First-principles data

[LAK on r2SCAN geometries] amorphous InGaZnO4 (cooled at 270 K/ps), Zn atom (bonded to 4 O; 3.74 Å from the defect) at an O vacancy (charge 0; the missing O was bonded to 1 In and 2 Zn; nearest metals Zn at 1.4 Å, In at 1.7 Å, Zn at 1.8 Å, In at 3.2 Å and Zn at 3.5 Å) (remark: such values missed their lab check; a learned potential made the glass; the structure isn't a minimum in HSE06): ⁶⁷Zn NQCC (C_Q) = 22.4 MHz